DFT results

* oxygen vacancy (V_O) close to the interface between amorphous SiO2 and amorphous InGaZnO4, 5.9 Å into the amorphous SiO2 from interface 2, total charge 0, reaction: Si-Si + HF → Si-F + H-Si: r²SCAN + transition-state theory with a kT/h prefactor (remark: one path at one site in one model; may include a change elsewhere in the stack; not checked against measurements) base-10 logarithm of the reverse rate constant (s⁻¹) including zero-point energy at 125 °C -11.8, base-10 logarithm of the reverse rate constant (s⁻¹) including zero-point energy at 400 °C -1.5
* N dangling bond (backed by two Si) near the interface of nitrided SiO2 on Si0.75Ge0.25(110) strained to Si, 0.3 Å into the amorphous SiO2 from interface 2, total charge +1, reaction: N-H + H in a bond of the channel → bare N + H2: HISS + transition-state theory with a kT/h prefactor (remark: one path at one site in one model; the atom ends bonded to another, not bare; a route with other bond changes is lower; not checked against measurements) base-10 logarithm of the reverse rate constant (s⁻¹) including zero-point energy at 125 °C -12.8, base-10 logarithm of the reverse rate constant (s⁻¹) including zero-point energy at 400 °C -2.1
* a C dangling bond (backed by three C, a C on a Si site of the top layer) near the interface of SiO2 on the polar faces of 4H-SiC (model 4), 0.9 Å into the 4H-SiC from interface 1, the Si face, (0001), of 4H-SiC against SiO2, total charge +1, reaction: C-H + H in a bond of the channel → bare C + H2: HISS + transition-state theory with a kT/h prefactor (remark: one path at one site in one model; the bonds that change differ from those named; the same calculation in HSE06 missed its lab check) base-10 logarithm of the reverse rate constant (s⁻¹) including zero-point energy at 125 °C 2.4, base-10 logarithm of the reverse rate constant (s⁻¹) including zero-point energy at 400 °C 6.9
* O vacancy near the SiO2/Al0.25Ga0.75N interface, polar faces of Al0.25Ga0.75N, 1.0 Å into the amorphous SiO2 from interface 1, the metal face, (0001), of Al0.25Ga0.75N against SiO2, total charge 0, reaction: the O vacancy + H2 → 2 H on its cations: r²SCAN + transition-state theory with a kT/h prefactor (remark: one path at one site in one model; not checked against measurements) base-10 logarithm of the reverse rate constant (s⁻¹) including zero-point energy at 125 °C -3.0, base-10 logarithm of the reverse rate constant (s⁻¹) including zero-point energy at 400 °C 3.7
* a Si dangling bond (backed by three Si) near the interface of HfO2/SiO2 on Si(001), 0.6 Å into the Si from interface 4, the lower (001) face of Si against SiO2, total charge 0, reaction: Si• + HF → Si-F + H: HSE06 + transition-state theory with a kT/h prefactor (remark: one path at one site in one model; the released atom ends up bonded, not free; not checked against measurements) base-10 logarithm of the reverse rate constant (s⁻¹) including zero-point energy at 125 °C -2.9, base-10 logarithm of the reverse rate constant (s⁻¹) including zero-point energy at 400 °C 3.8
* a regular Ge-Ge bond near the interface of GeO2 on Ge(001), 1.1 Å into the Ge from interface 1, total charge 0, reaction: Ge-Ge + H2 → Ge-H + H-Ge: r²SCAN + transition-state theory with a kT/h prefactor (remark: one path at one site in one model; not checked against measurements) base-10 logarithm of the reverse rate constant (s⁻¹) including zero-point energy at 125 °C -4.5, base-10 logarithm of the reverse rate constant (s⁻¹) including zero-point energy at 400 °C 2.8
* an O vacancy near the interface of amorphous HfO2 on amorphous InGaZn4O7, 6.7 Å into the amorphous InGaZn4O7 from interface 1, total charge +1, reaction: H in the O vacancy → the vacancy + H on a nearby anion: HISS + transition-state theory with a kT/h prefactor (remark: one path at one site in one model; the products have a lower arrangement; not checked against measurements) base-10 logarithm of the reverse rate constant (s⁻¹) including zero-point energy at 125 °C 7.2, base-10 logarithm of the reverse rate constant (s⁻¹) including zero-point energy at 400 °C 9.8
* Si4O5N2/Si(001) interface, Si dangling bond (backed by three Si, a model of the Pb1 centre) near the interface, 1.0 Å into the Si from interface 2, total charge 0, reaction: Si-H → bare Si + H in a nearby bond: HSE06 + transition-state theory with a kT/h prefactor (remark: one path at one site in one model; the products have a lower arrangement; this method missed its lab check) base-10 logarithm of the reverse rate constant (s⁻¹) including zero-point energy at 125 °C 9.3, base-10 logarithm of the reverse rate constant (s⁻¹) including zero-point energy at 400 °C 11.0
* an O vacancy near the interface of amorphous Al2O3 on amorphous In3GaZn2O8, 2.6 Å into the amorphous In3GaZn2O8 from interface 1, total charge +1, reaction: H in the O vacancy → the vacancy + H on a nearby anion: HISS + transition-state theory with a kT/h prefactor (remark: one path at one site in one model; an end point may not be fully relaxed; more than one step, with one saddle converged; the products have a lower arrangement; not checked against measurements) base-10 logarithm of the reverse rate constant (s⁻¹) including zero-point energy at 125 °C -3.6, base-10 logarithm of the reverse rate constant (s⁻¹) including zero-point energy at 400 °C 3.4
* oxygen vacancy (V_O) close to the interface between amorphous HfO2 and amorphous In3GaZn2O8, 0.8 Å into the amorphous HfO2 from interface 1, total charge +2, reaction: H in the O vacancy + H on a nearby anion → the vacancy + H2: r²SCAN + transition-state theory with a kT/h prefactor (remark: one path at one site in one model; not checked against measurements) base-10 logarithm of the reverse rate constant (s⁻¹) including zero-point energy at 125 °C -1.6, base-10 logarithm of the reverse rate constant (s⁻¹) including zero-point energy at 400 °C 4.6
* oxygen monovacancy in the near-interface region of HfO2/SiO2 on (001) Si0.75Ge0.25 under Si-matched in-plane strain, 2.6 Å into the amorphous SiO2 from interface 1, the upper (001) face of Si0.75Ge0.25 against SiO2, total charge 0, reaction: among the atoms of Si-Si + H2, a step that breaks H-H and forms Hf-O, Si-H and Si-H: r²SCAN + transition-state theory with a kT/h prefactor (remark: one path at one site in one model; a more direct path may be much lower; not checked against measurements) base-10 logarithm of the reverse rate constant (s⁻¹) including zero-point energy at 125 °C -34.5, base-10 logarithm of the reverse rate constant (s⁻¹) including zero-point energy at 400 °C -14.9
* an N dangling bond (backed by three Ga) near the interface of Si3N4 on the polar faces of Al0.25Ga0.75N, 0.9 Å into the Al0.25Ga0.75N from interface 2, the N face, (000-1), of Al0.25Ga0.75N against Si3N4, total charge 0, reaction: N• + H2 → N-H + H: RPBE + transition-state theory with a kT/h prefactor (remark: one path at one site in one model; the released atom ends up bonded, not free; no saddle lies above both ends; not checked against measurements) base-10 logarithm of the reverse rate constant (s⁻¹) including zero-point energy at 125 °C 1.7, base-10 logarithm of the reverse rate constant (s⁻¹) including zero-point energy at 400 °C 6.5
* As_2O≡Ga• near Al2O3 on cation-terminated In0.5Ga0.5As(001), 0.5 Å into the In0.5Ga0.5As from interface 2, the lower cation-terminated (001) face of In0.5Ga0.5As against Al2O3, total charge 0, reaction: Ga-H → bare Ga + H in a nearby bond: HISS + transition-state theory with a kT/h prefactor (remark: one path at one site in one model; the bonds that change differ from those named; the products have a lower arrangement; not checked against measurements) base-10 logarithm of the reverse rate constant (s⁻¹) including zero-point energy at 125 °C 8.6, base-10 logarithm of the reverse rate constant (s⁻¹) including zero-point energy at 400 °C 10.6
* normal O site near the interface of an amorphous Al2O3 film on amorphous InGaZn4O7, 0.2 Å into the amorphous Al2O3 from interface 1, total charge +1, reaction: O-H → H on another O, sought towards the channel's middle: r²SCAN + transition-state theory with a kT/h prefactor (remark: one path at one site in one model; not checked against measurements) base-10 logarithm of the reverse rate constant (s⁻¹) including zero-point energy at 125 °C -1.0, base-10 logarithm of the reverse rate constant (s⁻¹) including zero-point energy at 400 °C 4.9
* vacant N site near the junction of Si3N4 with the (001) surface of Si, 0.1 Å into the Si from interface 1, total charge +2, reaction: H in the N vacancy → the vacancy + H on a nearby anion: HSE06 + transition-state theory with a kT/h prefactor (remark: one path at one site in one model; the products have a lower arrangement; not checked against measurements) base-10 logarithm of the reverse rate constant (s⁻¹) including zero-point energy at 125 °C -1.4, base-10 logarithm of the reverse rate constant (s⁻¹) including zero-point energy at 400 °C 4.7
* a Si dangling bond (backed by two O and one Si) near the interface of SiO2 on Si(001) (model 2), 0.9 Å into the amorphous SiO2 from interface 1, total charge +1, reaction: Si-H → bare Si + H in a nearby bond: HISS + transition-state theory with a kT/h prefactor (remark: one path at one site in one model; the same calculation in HSE06 missed its lab check) base-10 logarithm of the reverse rate constant (s⁻¹) including zero-point energy at 125 °C 5.3, base-10 logarithm of the reverse rate constant (s⁻¹) including zero-point energy at 400 °C 8.6
* regular O atom near the amorphous Al2O3/bixbyite In2O3(001) interface, 5.1 Å into the amorphous Al2O3 from interface 2, total charge +1, reaction: O-H → H on another O, sought towards the channel's middle: HSE06 + transition-state theory with a kT/h prefactor (remark: one path at one site in one model; not checked against measurements) base-10 logarithm of the reverse rate constant (s⁻¹) including zero-point energy at 125 °C 9.9, base-10 logarithm of the reverse rate constant (s⁻¹) including zero-point energy at 400 °C 11.4
* near-interface regular Zn–O bond, a-HfO2 on a-InGa3Zn2O8, 0.3 Å into the amorphous HfO2 from interface 1, total charge 0, reaction: Zn-O + H2 → Zn-H + H-O: HSE06 + transition-state theory with a kT/h prefactor (remark: one path at one site in one model; the bonds that change differ from those named; an end point may not be fully relaxed; may include a change elsewhere in the stack; the end differs between HSE06 and r2SCAN; not checked against measurements) base-10 logarithm of the reverse rate constant (s⁻¹) including zero-point energy at 125 °C 8.2, base-10 logarithm of the reverse rate constant (s⁻¹) including zero-point energy at 400 °C 10.3
* Si2N2O/Si(001) interface, Si dangling bond (backed by three Si, a centre of the Pb family) near the interface, 0.8 Å into the Si from interface 1, total charge 0, reaction: Si-H + HF → Si-F + H2: HSE06 + transition-state theory with a kT/h prefactor (remark: one path at one site in one model; an end point may not be fully relaxed; more than one step, with one saddle converged; not checked against measurements) base-10 logarithm of the reverse rate constant (s⁻¹) including zero-point energy at 125 °C -2.9, base-10 logarithm of the reverse rate constant (s⁻¹) including zero-point energy at 400 °C 3.8
* a Ga dangling bond (backed by two As and one O) near the interface of Al2O3 on Ga-terminated GaAs(001), 0.5 Å into the GaAs from interface 2, the lower cation-terminated (001) face of GaAs against Al2O3, total charge 0, reaction: Ga• + NH3 → Ga-NH2 + H: LC-ωPBE + transition-state theory with a kT/h prefactor (remark: one path at one site in one model; the released atom ends up bonded, not free; not checked against measurements) base-10 logarithm of the reverse rate constant (s⁻¹) including zero-point energy at 125 °C 5.1, base-10 logarithm of the reverse rate constant (s⁻¹) including zero-point energy at 400 °C 8.5
* N dangling bond bonded to three Ga in the SiO2/GaN(1-100) interfacial region, 0.8 Å into the GaN from interface 1, total charge 0, reaction: N• + H2 → N-H + H: RPBE + transition-state theory with a kT/h prefactor (remark: one path at one site in one model; the products have a lower arrangement; not checked against measurements) base-10 logarithm of the reverse rate constant (s⁻¹) including zero-point energy at 125 °C 9.2, base-10 logarithm of the reverse rate constant (s⁻¹) including zero-point energy at 400 °C 10.9